Computed values

Task: estimate the rev-vdW-DF2 result for the reaction of adsorbed H2 with adsorbed O to give adsorbed OH and adsorbed H on the (110) surface of RuAl terminated by both Al and Ru (remark: DFT didn't follow the whole path).
Answer: H-H distance in the transition state (breaking bond) 1.11 Å, H-O distance in the transition state (forming bond) 1.28 Å, magnitude of the transition state's imaginary frequency (rigid slab) 1431 cm-1, net Bader charge on the adsorbate in the transition state -1.29 e and zero-point correction to the forward barrier -0.07 eV